Calculated properties

AlN (space group P63mc), Ge on Al's site at the perfect basal screw dislocation, Burgers vector 1/3⟨11-20⟩, line along ⟨11-20⟩, core structure: shuffle set, in the middle of a six-membered ring, one defect per 12.4 Å of line by r2SCAN => distance from Ge to its nearest atom (in the bulk, charge +1) 1.87 Å, Löwdin charge of Ge (in the bulk, charge +1) 1.27 e
GaSb (space group #216), Ge substituting for Sb at the Ga core of a 30° Shockley partial, Burgers vector 1/6⟨112⟩, line along ⟨110⟩, glide plane (111), core structure: glide set, with its core atoms paired along the line, one defect per 17.3 Å of line by r2SCAN => distance from Ge to its nearest atom (at the core, charge -1) 2.42 Å, Löwdin charge of Ge (at the core, charge -1) -0.11 e, distance of its best site from the core's centre (charge -1) 6.8 Å, excess Voronoi volume of its best site in the clean core (charge -1) -2.5 %